Simulation summary

## CdScInS4 in Imma
r2SCAN meta-GGA results
heat of formation: -1.30 eV atom⁻¹

## CaLaON in P2_1/c
GGA-PBE results
total magnetic moment per atom: 0.00 Bohr magnetons per atom

## Mn3FeSnSb in Pmm2
r2SCAN meta-GGA results
heat of formation: -0.06 eV atom⁻¹

## ScTi2Ga4 in I4/mmm
GGA-PBE results
total magnetic moment per atom: 0.00 Bohr magnetons per atom

## KCr2F6 in Fdd2, ion: K, by: vacancy, directions: 1
a learned potential (on structures that it relaxed and DFT didn't) results
activation energy for K vacancy hopping (machine-learned force field): 0.78 eV

## LaPd3O6 in C2/m
r2SCAN meta-GGA results
ρ: 6.26 g/cc
E_hull (compound itself excluded from the hull): 204 meV per atom
atomization energy per atom: 4.49 eV atom⁻¹

## ScCoSi2 in Cmcm
r2SCAN meta-GGA results
ρ: 4.50 g/cc
E_hull (compound itself excluded from the hull): 55 meV per atom
atomization energy per atom: 5.18 eV atom⁻¹
total density of states (TDOS) at E_F: 0.45 per eV per atom

## Mg7Al2O10 in P-1
r2SCANh results
V/N: 9.2 Å³/atom

## CrNbO4 in Cmmm
r2SCAN+U+rVV10 results
max. atomic moment: 2.43 μB
net magnetization: 0.00 T
energy gain of the FM state over the most stable alternative spin configuration: -8 meV per magnetic atom

## cubic MnTi2O4
GGA-PBE results
heat of formation: -2.46 eV atom⁻¹

## Mn2VBr6 in P2/m
r2SCAN+rVV10 results
ρ: 4.66 g/cc
atomization energy per atom: 3.51 eV atom⁻¹

## K2MgCl4 in I4/mmm
a fit to the RPA's screening (on r2SCAN's bands) results
inverse screening radius: 1.29 Å⁻¹

## KAl(CO3)2 in R-3
r2SCAN meta-GGA results
incompressibility: 69 GPa

## Al3HTe4 in C2, no spin
HSE06 hybrid DFT results
calculated smallest direct gap: 1.63 eV
ρ: 3.99 g/cc

## LiBaAsP6 in P-1
r2SCAN meta-GGA results
V/N: 24.7 Å³/atom

## SrPdIn in Pnma
r2SCAN meta-GGA results
V/N: 24.9 Å³/atom

## Cs4Mo2O7(O2) in P1
r2SCAN+U results
ion-clamped dielectric constant: 2.73
lowest zone-center optical phonon frequency: 10 cm⁻¹
maximum phonon frequency ω_max at Γ (with NAC): 949 cm⁻¹

## ScCoAl5 in P4/mmm
r2SCAN meta-GGA results
heat of formation: -0.48 eV atom⁻¹

## Ca2TaVO6 in P21/m
r2SCAN+U results
ρ: 5.79 g/cc
E_hull (compound itself excluded from the hull): 14 meV per atom

## CsTl2SbF6 in P-1
HSE06 hybrid DFT results
calculated bandgap energy: 4.72 eV

## Y2ZrBe4S in R-3m
r2SCAN meta-GGA results
ρ: 4.23 g/cc
E_hull (compound itself excluded from the hull): 9 meV per atom
atomization energy per atom: 4.73 eV atom⁻¹
total density of states (TDOS) at E_F: 0.34 per eV per atom

## RbY2SbS5 in P2_1/c
r2SCAN+rVV10 results
total magnetic moment per atom: 0.00 Bohr magnetons per atom

## Lu6Co2Ga in Immm
r2SCAN meta-GGA results
ρ: 10.35 g/cc
E_hull (compound itself excluded from the hull): 0 meV per atom
atomization energy per atom: 4.51 eV atom⁻¹
total density of states (TDOS) at E_F: 0.73 per eV per atom

## TlTaBr6 in F-43m
rev-vdW-DF2 results
heat of formation: -0.89 eV atom⁻¹

## Pr2Lu4O9 in Cm
GGA-PBEsol results
remark: 4f moments left out
total magnetic moment per atom: 0.00 Bohr magnetons per atom

## Gd2YS4 in P4/mmm
r2SCAN meta-GGA results
heat of formation: -2.26 eV atom⁻¹

## MnRhTe in P4/nmm
the learned potential PET-OMATPES, at its own relaxed structure and not DFT's results
equilibrium volume predicted by a machine-learned interatomic potential: 19.03 Å³/atom
MLIP formation energy (MLIP-relaxed structures): -0.368 eV atom⁻¹
ΔE_MLIP vs. competing phases (all phases MLIP-relaxed): 167 meV per atom

## Gd2FeI2 in P-3m1
HSE06 hybrid DFT results
calculated bandgap energy: 0.00 eV

## Ag2SnTe2 in P4/nmm
HSEsol results
ρ: 7.73 g/cc
E_hull (compound itself excluded from the hull): 17 meV per atom

## V4CP3 in P6_3/mmc
r2SCAN meta-GGA results
incompressibility: 207 GPa

## MgFeF6 in C2/c
r2SCAN+U results
relative volume change on filling with lithium: 3.5 %
average Li intercalation voltage: 6.62 V
average binding energy of interstitial Li: 6.62 eV atom⁻¹
lithium uptake in atoms per formula unit: 1
E_hull of the Li-filled phase (that phase excluded from the hull): 13 meV per atom

## Ruddlesden-Popper Sr2ZrO4
GGA-PBE results
total magnetic moment per atom: 0.00 Bohr magnetons per atom